Formula & Space group & Case & Theory & Remark & Result \\
\hline
polar orthorhombic (Pca21) HfO2 with Mg on 3.12% of the cation sites and compensating vacancies on 1.56% of the O sites & - & (111) film at -3% biaxial strain, one quasi-random Hf31MgO63 cell, uniform polarization reversal with the polar and spacer layers swapping roles & GGA-PBEsol & not checked against measurements & ferroelectric switching energy barrier 44.7 meV per formula unit; E$_{reversed}$ − E$_{initial}$ (dopants fixed in place) 31.7 meV per formula unit; spontaneous polarisation along c, taken as half the switched charge 56.0 μC/cm2 \\
reaction PO$_{2}$I(g) + e⁻ → POI⁻(g) + O(g) & - & - & ωB97M-V//ωB97X-D3(BJ) & not checked against measurements & minimum energy thermochemically required for the reaction at 0 K 3.24 eV \\
1T-hafnium(IV) sulfide & P-3m1, #164 & H in an interstitial position (H$_{\mathrm{i}}$) & HSE & - & nearest-neighbour distance d$_{NN}$ of H (neighbour: S), charge +1 1.36 Å; nearest-neighbour distance d$_{NN}$ of H (neighbour: Hf), charge -1 2.03 Å \\
the gas-phase ion-pair formation e⁻ + BCpCl2 → BCl2⁺ + Cp⁻ + e⁻ & - & - & r2SCAN-D4//ωB97X-D3(BJ) & not checked against measurements & minimum energy thermochemically required for the reaction at 0 K 9.10 eV \\
an O vacancy with added 2 H near the interface of amorphous Al2O3 on amorphous SiO2 & - & 0.6 Å into the amorphous Al2O3 from interface 1 & r²SCAN & one site in one model; includes a wider rearrangement of the stack; the same calculation in HSE06 missed its lab check & E(+2/0) − E$_{V}$, with E$_{V}$ of amorphous Al$_{2}$O$_{3}$ 2.13 eV \\
gaseous WO2F2⁻ & - & doublet, anion of: difluorodioxotungsten & ωB97X-D3(BJ) & - & ZPVE 0.258 eV; harmonic frequency of the softest vibrational mode 95 cm⁻¹; maximum harmonic vibrational wavenumber 1007 cm⁻¹ \\
SiO2 on Si(001) & - & Si dangling bond (backed by three Si, a model of the Pb1 centre) with added S near the interface, 0.7 Å into the Si from interface 2 & TASK & one site in one model; one charge is only metastable; a lower structure may be missing; the passivant also bonds to other atoms; the same calculation in HSE06 missed its lab check & +1/0 trap level above the silicon valence band edge -0.22 eV \\
alpha-quartz silicon(IV) oxide & P3$_{2}$21, #154 & F–P defect pair (F$_{\mathrm{O}}$–P$_{\mathrm{Si}}$), charge -1, spin 1/2, about C1 symmetry, nucleus: Si with 4 O at 1.59 to 1.63 Å, 4.38 Å from the atom with the most spin & PBEsol on HSE06 geometries & this charge is never the stable one; the isotropic part lacks core polarization & Si-29 contact hyperfine constant -42.6 MHz; axial spin-dipolar term b of the ²⁹Si A-tensor (A∥ = a$_{iso}$ + 2b) -1.56 MHz \\
acac adsorbed on Si-terminated MnP-type RhSi(011) (axes b < a < c) & - & acac: acetylacetonate & optB88-vdW//rev-vdW-DF2 & the same calculation in rev-vdW-DF2 missed its lab check & ΔE$_{form}$ with CH$_{4}$, H$_{2}$O and H$_{2}$ gases as the energy reference 3.51 eV \\
monoclinic zirconium(IV) oxide & P2$_{1}$/c, #14 & substitutional Ge impurity at the Zr site (Ge$_{\mathrm{Zr}}$), charge state -2 & r²SCAN & such values missed their lab check & initial-state O 1s core-level binding-energy shift relative to the perfect crystal, averaged over 3 atoms 3.6 Å from the defect center -0.26 eV; initial-state O 1s core-level binding energy shift relative to the pristine crystal for an atom 4.6 Å from the defect center -0.49 eV \\
the gas-phase dissociative ionization e⁻ + Me-amd → CH3NC(CH3)NCH2⁺ + H + 2 e⁻ & - & parent molecule: the neutral radical of the N,N'-dimethylacetamidinato ligand & PBE0-D3(BJ)//ωB97X-D3(BJ) & not checked against measurements & minimum energy thermochemically required for the reaction at 0 K 9.99 eV \\
MgO & Fm-3m & N on O's site, charge +1, 2 unpaired electrons, no free-carrier scattering & HSE06 (partly with r2SCAN force constants) + T-matrix and Boltzmann transport & the same calculation in r2SCAN missed its lab check on dopants that give free carriers; the defect's scattering is probably a little low; leaves out scattering by the defect's spin or reorientation & concentration of defects at which the phonon thermal conductivity at room temperature falls by 10% 3.2e+19 cm⁻³; concentration of defects at which the phonon thermal conductivity at room temperature falls by 50% 4.1e+20 cm⁻³ \\
Si dangling bond bonded to two Si atoms and one Ge atom near the interface of a HfO$_{2}$/SiO$_{2}$ gate stack on strained Si$_{0.5}$Ge$_{0.5}$(001), Si$_{0.5}$Ge$_{0.5}$ at the in-plane lattice constant of Si & - & 0.6 Å into the Si0.5Ge0.5 from interface 4, the lower (001) face of Si0.5Ge0.5 against SiO2, total charge 0, reaction: Si• + H2 → Si-H + H & HSE06 + transition-state theory with a kT/h prefactor & one path at one site in one model; the released atom ends up bonded, not free; more than one step, with one saddle converged; the products have a lower arrangement; this method missed its lab check & common logarithm of the zero-point-corrected back-reaction rate in s⁻¹ at 125 °C 5.0; common logarithm of the zero-point-corrected back-reaction rate in s⁻¹ at 400 °C 8.5 \\
gas-phase reaction AlH2(OH) → AlH + H2O & - & - & ωB97M(2)//PBE0-D3(BJ) & not checked against measurements & ΔH$_{rxn}$ at 298 K 250.2 kJ mol⁻¹ \\
surface reaction SiHN(C(CH$_{3}$)(NCH$_{3}$))(CH$_{3}$)(ads) → Me-amd(ads) + SiH(ads) on Ru(10-11) & - & Me-amd: N,N'-dimethylacetamidinate & rev-vdW-DF2 & - & N-Si bond length in the transition state (breaking bond) 2.18 Å; magnitude of the TS imaginary frequency with the slab atoms held fixed 96 cm⁻¹; total net Bader charge of the adsorbed species in the TS geometry 0.08 e; ZPE correction to E$_{a}$,fwd -0.01 eV \\
O-deficient orthorhombic Pca2_1 Hf$_{0.75}$Zr$_{0.25}$O$_{2}$ with uncompensated vacancies on 3.12% of the O sites & - & stress-free, single Hf$_{24}$Zr$_{8}$O$_{62}$ special quasirandom structure, collective polarization reversal through the nonpolar tetragonal intermediate & r²SCAN & not checked against measurements & ferroelectric switching energy barrier 68.2 meV per formula unit; E$_{reversed}$ − E$_{initial}$ (dopants fixed in place) 1.2 meV per formula unit; spontaneous polarisation along c, taken as half the switched charge 53.0 μC/cm2 \\